{"compound": "SiC", "space_group": "P6_3mc", "system": "substitutional Sn on the Si site at the (4,2) single Shockley stacking fault on the (0001) plane, polytype 6H, Zhdanov numbers along the outward normal of the Si face, net charge 0", "method": "PBEsol on r²SCAN geometries", "remark": "not checked against measurements", "segregation energy (on the site nearest the fault plane, negative if bound) [eV]": 0.043, "segregation energy (on the lowest site near the fault, negative if bound) [eV]": 0.000}
{"compound": "gallium nitride GaN", "space_group": "P6_3mc", "system": "substitutional B on the Ga site at the (11-20) prismatic stacking fault, shift vector 1/2[1-101], supercell charge 0", "method": "PBEsol on r²SCAN geometries", "remark": "not checked against measurements", "segregation energy (on the site nearest the fault plane, negative if bound) [eV]": -0.048, "segregation energy (on the lowest site near the fault, negative if bound) [eV]": -0.271}
{"compound": "Cu", "space_group": "Fm-3m", "system": "He in an interstitial site at the coherent twin boundary with (111) twin plane", "method": "r²SCAN", "remark": "not checked against measurements", "segregation energy (on the lowest site in the fault, negative if bound) [eV]": -0.036}
{"compound": "substitutional F at a top-layer Ni site of the Ni-terminated δ-Ni2Si(100) surface", "system": "F relaxes to an off-site position, axes chosen so that b < a < c", "method": "rev-vdW-DF2", "remark": "this method missed its lab check on pure metals", "segregation energy (from the like site 4.4 Å deep, negative if this site is favored) [eV]": -3.79}
{"compound": "Ru", "space_group": "P63/mmc", "system": "Mn on Ru's site at the top of the slip by 1/3[1-100] on (0001)", "method": "RPBE on r²SCAN geometries", "remark": "not checked against measurements; the reference site may not be converged", "segregation energy (on the site nearest the fault plane, negative if bound) [eV]": -0.216}
{"compound": "In_Si in CoSi(100) (Co/Si-terminated, site depth 3.0 Å)", "method": "rev-vdW-DF2", "remark": "this method missed its lab check on pure metals", "segregation energy (from the like site 4.4 Å deep, negative if this site is favored) [eV]": -0.07}